When a surface Ga atom (bonded to 3 As, and to O of the adsorbate; 0.4 Å below the adsorbate-free surface's top heavy atom; one of 2 alike) beside intact adsorbed O3 on bare GaAs(110) (coverage 0.74 per nm²) is calculated with r²SCAN on r²SCAN+rVV10 geometries (remark: at best metastable, as a reacted form is lower; a bond of the surface opens), the Bader charge of Ga (ground state) is 0.87 e, the Bader charge of Ga (with the core hole, counting its charge) is 0.82 e and the range of the initial-state Ga 2p3/2 shifts over the like atoms (highest less lowest) is 0.12 eV.

When initially bare (110)-oriented rutile GeO2 after a surface uptake of 2.8 × 10¹⁴ HF/cm² (1.07 nm² surface cell) is calculated with HSE06//r²SCAN+rVV10 (remark: sensitive to the slab's thickness), the highest occupied level of the slab's upper half (relative to vacuum) is -9.16 eV and the lowest unoccupied level of the slab's upper half (relative to vacuum) is -4.67 eV.

When IrF6 adsorbed on Si-terminated IrSi(011) (b < a < c) precovered with 19.1 Ir nm⁻² (surface cell area 1.57 nm²) is calculated with rev-vdW-DF2, the net Bader charge on the adsorbate is -1.46 e, the work function change on adsorption is 1.01 eV and the highest harmonic wavenumber of the adsorbate is 618 cm-1.

When an added Ti atom in a-Ru50Zr50 (relaxed from the largest voids, site-averaged) is calculated with r2SCAN meta-GGA (remark: not checked against measurements; a learned potential made the glass; some hops end in hardly any well), the solution energy at the easiest hop's saddle (against bulk Ti) is 1.05 eV.

When dissociation of adsorbed SiHCl3 into adsorbed SiCl3 and adsorbed H on Si-terminated MnP-type RhSi(011) (axes b < a < c) precovered with 12.6 Si atoms/nm² (surface cell area 1.58 nm²) is calculated with harmonic transition-state theory on optB88-vdW//rev-vdW-DF2 (remark: the same calculation in rev-vdW-DF2 missed its lab check on clean surfaces' barriers; the search may have missed a lower arrangement of the layer; may be too fast, as any rise to the separated fragments isn't counted), the log10 of the forward rate constant in s⁻¹ (200 °C) is 8.4, the log10 of the forward rate constant in s⁻¹ (300 °C) is 9.1, the log10 of the forward rate constant in s⁻¹ (400 °C) is 9.5 and the log10 of the reaction probability per collision from the gas (300 °C) is -2.4.

We ran r²SCAN ΔSCF on the Mg_Zr–Mg_Zr center in m-ZrO2 (charge -2, atom: Mg with 7 O at 2.03 to 2.34 Å, part of the defect) (remark: such values missed their lab check, which had only other elements; the frozen core may make Mg's shifts 10 to 20% too large) and found that its core-level Mg 2p binding-energy shift (relative to Mg on Zr's site at charge -2) is 0.20 eV, its initial-state part of the Mg 2p shift (relative to Mg on Zr's site at charge -2) is 0.20 eV and its final-state (screening) part of the Mg 2p shift (relative to Mg on Zr's site at charge -2) is 0.00 eV.

When C on As's site next to a vacancy of B in cubic BAs (space group F-43m) (charge 0, C3v symmetry, local vibrational mode: the 2nd highest of 5, mostly of atoms other than the defect's C, 2-fold degenerate, in a phonon gap) is calculated with r2SCAN meta-GGA (remark: another spin is lower in r2SCAN; less sure, as it changed much with one k-point), the share of the mode's kinetic energy (on a B 1.62 Å from the defect's C, the highest in share of 3 such) is 0.17, the share of the mode's kinetic energy (on a B 1.62 Å from the defect's C, the 2nd highest in share of 3 such) is 0.12, the share of the mode's kinetic energy (on a B 1.62 Å from the defect's C, the 3rd highest in share of 3 such) is 0.09, the share of the mode's kinetic energy (on a nearby B, the highest in share of 5 such) is 0.08, the share of the mode's kinetic energy (on a nearby B, the 2nd highest in share of 5 such) is 0.07 and the share of the mode's kinetic energy (on a nearby B, the 3rd highest in share of 5 such) is 0.06.

We ran r²SCAN+rVV10 on r²SCAN geometries on one impact of a neutral 75 eV Ar atom on fluorinated monoclinic HfO2(-111) with 18.3 × 10¹⁴ F atoms/cm² (incident along the surface normal, on a trajectory passing 1.14 Å from the F atom 1.0 Å above the top and 1.30 Å from the Hf atom 0.5 Å below the top, substrate at 0 K, at the moment of maximum force on the projectile) (remark: not checked against measurements; one trajectory, not a mean) and found that its potential energy (relative to the slab at rest and the projectile far away) is 25.14 eV.

When the band of the rock of CH3 bonded to C (the 3rd highest in wavenumber of 5 such; one mode per cell) at the reacting site after the step O-HfCl3* + tBuOH → O-HfCl2(OtBu)* + HCl (earlier: HfCl4 binds at O-H and loses Cl as HCl) on α-cristobalite SiO2(101) surface with 4.9 single silanol groups per nm² (cell area 1.6 nm²) is calculated with r²SCAN+rVV10 (remark: not checked against measurements; the product may have lower forms), the infrared intensity (per cell, field normal to the surface) is 8.9 km/mol.

We ran LAK + Landauer transport on the Σ9(221)[1-10] STGB in CsCl-type NiAl with Ta substituted for Ni (solute coverage of 4.06 nm⁻²) (remark: the same calculation in r2SCAN missed its lab check on pure metals' clean boundaries; a lower structure may exist; may not be converged) and found that its specific resistance added to the clean boundary's is 0.050 fΩ m², its specific resistance is 1.23 fΩ m², its mean electron reflection probability is 56.6 % and its Landauer conductance per area is 0.4594 ×10¹⁵ S/m².

We ran HSE06 hybrid DFT on Ag on Al's site in YAl3N4 (space group Cm) (an ordered alloy, on the 2a site with 4 N neighbours at a mean 1.96 Å) (remark: less sure for a partly filled d or f shell; the carriers may be the host's own; a charge may not be stable; the host's gap may be too narrow) and found that its transition level above valence band (+4/+3) is 0.47 eV and its transition level below conduction band (+4/+3) is 3.26 eV.

When the recoil ejection of O from the surface of initially adsorbate-free W(110) slab with O added at an areal density of 14.2 nm⁻² (single trajectory, topmost O bonded to 3 W atoms of the slab and given 7.217 eV of kinetic energy along the outward normal, 0.85 nm² supercell, T = 0 K) is calculated with r²SCAN molecular dynamics, the gain in potential energy (at 6.04 fs) is 1.94 eV, the gain in potential energy (at 13.99 fs) is 4.90 eV, the gain in potential energy (at 26.02 fs) is 6.03 eV, the gain in potential energy (at 43.04 fs) is 6.50 eV and the gain in potential energy (at 64.04 fs) is 6.71 eV.

When a single Sn adatom on clean AlN(10-10) is calculated with transition-state theory on HSE06//r²SCAN+rVV10 with r²SCAN+rVV10's prefactor (remark: the same calculation in r2SCAN+rVV10 missed its lab check on barriers; assumes that the spin changes freely along the path), the rate per path of hopping in the second easiest direction (25 °C) is 1.2e-11 s⁻¹, the rate per path of hopping in the second easiest direction (100 °C) is 7.4e-07 s⁻¹, the rate per path of hopping in the second easiest direction (250 °C) is 0.21 s⁻¹ and the rate per path of hopping in the second easiest direction (400 °C) is 220 s⁻¹.

When the breaking of the Si-O bond by H2O attack on Si(CH3)(OH)2-OH (a molecular model of low-k organosilicate) in aqueous media (associative pathway in pure water, 3 extra explicit H2O) is calculated with ωB97M-V/SMD//B3LYP-D4 (remark: this method missed its lab check), the Gibbs energy of the reactant complex relative to the separated reactants (25 °C) is 11.9 kJ/mol, the Gibbs energy of the intermediate relative to the separated reactants (adduct, 25 °C) is 115.6 kJ/mol and the Gibbs energy of the product complex relative to the separated reactants (25 °C) is 11.5 kJ/mol.

When antipolar orthorhombic Pbca ZrO2 with cation fractions of 3.12% zinc and 3.12% tungsten (σ = 0, single SQS configuration, Zr30ZnWO64) is calculated with HSE06 on r²SCAN+rVV10 geometries (remark: not checked against measurements), the energy relative to the polar Pca21 phase is -5.3 meV per formula unit.

When the band of the Si-H stretch of SiH bonded to three Si (one mode per cell) at the reacting site before the step N-H* + Hf(NEtMe)4 → N-Hf(NEtMe)3* + HNEtMe on Si(100)-(2×1), with one NH2 and one H on each dimer, and every NH2 on the same side of the row (1.2 nm² cell) is calculated with rev-vdW-DF2, the mean length of the stretching bonds is 1.511 Å.

We ran PBEsol on r²SCAN geometries on the Fe_Ta defect in hexagonal AlTa2C (space group No. 194) (remark: not checked against measurements) and found that its solution energy (against bulk Fe and bulk Ta) is 1.96 eV.

When Ti(N(CH3)2)2Cl2 adsorbed on Al-terminated Al3Ti(110) precovered with 7.1 CH3 per nm² (surface cell area 1.4 nm²) is calculated with rev-vdW-DF2 (remark: this method missed its lab check on clean surfaces; an adsorbed state may be short-lived; the layer has a lower arrangement that the search missed; the layer is metastable; it binds differently on the clean surface), the change in adsorption energy from the clean surface (positive if weaker) is 1.71 eV.

When the Fe_Ge defect in diamond-cubic Ge (at the measured lattice, charge -2, spin 2, about D2d symmetry, nucleus: Ge with 4 Ge at 2.43 to 2.46 Å, 4.01 Å from the atom with the most spin, mean of 4 alike) is calculated with r²SCAN on HSE06 geometries, the net spin on the atom (in its Voronoi cell) is 0.009 electrons.

When dissociation of adsorbed SiH3N(CH3)2 into SiH2N(CH3)2* and H* on Si-terminated TaSi2(10-12) bearing 7.9 CH3O per nm² (surface cell area 1.53 nm²) is calculated with rev-vdW-DF2 (remark: this method missed its lab check on clean surfaces' barriers; the layer has a lower arrangement that the search missed; the surface itself rearranges; counts from the reactant's rearranged layer; the top may be too high, as its layer is in a higher form than the reactant's; the search may have missed a lower arrangement of the layer; may include a further rebuilding of the surface; it binds differently on the clean surface), the energy of the transition state less that on the clean surface, both relative to the gas is 2.30 eV.

We ran r²SCAN+rVV10 on Y/F co-doped BaZrO3 perovskite (1 Y replacing Zr and 1 F replacing O per 8 f.u.) (stress-free Cm structure, most stable atomic arrangement found) (remark: not checked against measurements) and found that its largest displacement of O from its ideal site is 0.37 Å and its largest displacement of F from its ideal site is 0.35 Å.

When hydrolysis of the Si–N bond in the silicon nitride cluster model SiF3-NHSiH3 by water in aqueous solution (without additional explicit water molecules, etchant 1 mol L⁻¹, associative route) is calculated with DLPNO-CCSD(T)/CBS//B3LYP-D4 plus ωB97M-V/SMD solvation (remark: this method missed its lab check; the change with temperature is unreliable; ωB97M-V's Si-N barriers are far below those from measured etch rates), the log10 of the Eyring rate per bond in s⁻¹ (80 °C, in pure water) is -5.1 and the log10 of the Eyring rate per bond in s⁻¹ (160 °C, in pure water) is -2.7.

We ran HSE06 hybrid DFT on interstitial hydrogen near the interface between amorphous Al2O3 and bixbyite In2O3(001) (0.9 Å into the bixbyite In2O3 from interface 1, bonded to 1 O at charge +1, bonded to 1 Al + 1 In at charge -1) (remark: one site in one model; one charge is only metastable; includes a wider rearrangement of the stack; its depth differs with its charge; this method missed its lab check; includes rebonding) and found that its mass-weighted displacement ΔQ between the charge states (+1/-1) is 15.7 amu^½ Å.

When O interstitial at the (10-11) twin boundary in WC-type TaN (Γ = 1/0.90 atoms/nm²) is calculated with RPBE (remark: not checked against measurements), the segregation energy from an interstitial site in bulk TaN (negative if bound) (most stable site) is -2.91 eV.

We ran r²SCAN+rVV10 on a single C atom adsorbed on Rh(100) (remark: this method missed its lab check on barriers; the program warned about an electronic state) and found that its hopping diffusion barrier in the easiest direction is 1.432 eV.

We ran HSE06 hybrid DFT on Sn on In's site next to interstitial O in bixbyite In2O3 (space group Ia-3) (charge 0, spin 1/2, on the In site with 6 O at a mean 2.19 Å, about C1 symmetry, nucleus: O with 4 In at 2.08 to 2.25 Å, 2.52 Å from the atom with the most spin) (remark: this charge is never the stable one) and found that its principal ¹⁷O hyperfine value (smallest in size) is -1.53 MHz, its principal ¹⁷O hyperfine value (middle in size) is -1.77 MHz, its principal ¹⁷O hyperfine value (largest in size) is -16.3 MHz and its core-polarization part of the isotropic ¹⁷O hyperfine coupling is 3.76 MHz.

We ran HSE06 hybrid DFT on an O vacancy near the interface of amorphous La2O3 on amorphous HfO2 (5.4 Å into the amorphous HfO2 from interface 1, total charge +1, reaction: H in the O vacancy → the vacancy + H on a nearby anion) (remark: one path at one site in one model; a higher saddle may be missing; not checked against measurements) and found that its forward barrier is 3.36 eV and its reverse barrier is 0.70 eV.

We ran rev-vdW-DF2 on a single Sb-for-Ti substitution 0.4 Å under the mixed Si–Ti termination of TiSi(210) (axis convention b < c < a, Sb does not stay on the substitutional site) (remark: this method missed its lab check on pure metals) and found that its substitution energy (Sb taken from gaseous SbH3 minus 3/2 H2, Ti returned to solid Ti) is 0.48 eV and its segregation energy (from the like site 5.1 Å deep, negative if this site is favored) is -2.99 eV.

When the aqueous oxidation of the Si-Ge bond of Si(OH)F2-GeH3 (a cluster model of SiGe) by peracetic acid (3 further explicit waters, etchant at 1 mol/L, multistep oxidation) is calculated with ωB97M-V/SMD//B3LYP-D4 (remark: this method missed its lab check; ωB97M-V's barriers for Ge and SiGe are far above those from measured etch rates), the gas-phase electronic part of the Gibbs energy barrier at 25 °C is 12.4 kJ/mol, the continuum solvation part of the Gibbs energy barrier at 25 °C is -14.6 kJ/mol, the zero-point part of the Gibbs energy barrier at 25 °C is 6.8 kJ/mol, the thermal enthalpy part of the Gibbs energy barrier at 25 °C is -2.8 kJ/mol and the entropic (-TΔS) part of the Gibbs energy barrier at 25 °C is 61.2 kJ/mol.

We ran ωB97M-V//ωB97X-D3(BJ) on gaseous VCl3(NEt2) (name: trichloro(diethylamido)vanadium) (remark: not checked against measurements; spin-contaminated) and found that its vertical ionization energy is 8.66 eV and its anion vertical detachment energy is 3.46 eV.

When the Ni_i defect in cubic ordered In0.25Al0.75P (space group No. 215) (ordered alloy) is calculated with DD-RSH-CAM (remark: a lower state may be missing; this method missed its lab check on levels), the zero phonon line (electron capture at charge +2) is 1.71 eV, the relaxation energy (electron capture at charge +2) is 0.17 eV, the mean phonon energy (electron capture at charge +2) is 38 meV, the lower bound on the Huang Rhys factor (electron capture at charge +2) is 4.5, the classical barrier to nonradiative capture (electron capture at charge +2) is 3.47 eV and the emission peak if radiative (electron capture at charge +2) is 1.54 eV.

When a Ga atom (bonded to 4 O; 2.56 Å from the defect) at interstitial H (charge -1; as a hydroxyl; nearest metals Ga at 2.3 Å, Ga at 2.6 Å, In at 2.6 Å, Ga at 2.7 Å and In at 2.7 Å) in a-In-Ga-O (cation ratio In:Ga = 1:1) is calculated with HSE06 on r²SCAN geometries (remark: such values missed their lab check; a learned potential made the glass; metals trap two of the electrons, and in HSE06 such forms are almost never as stable as charge +1; includes a lasting rearrangement of the glass), the quadrupole coupling C_Q of ⁷¹Ga is -15.8 MHz.